DFT results

gaseous AsOF3⁻ (doublet, anion of: trifluorooxoarsenic) was studied in ωB97X-D3(BJ), where its maximum F-As-O angle equals 108 °.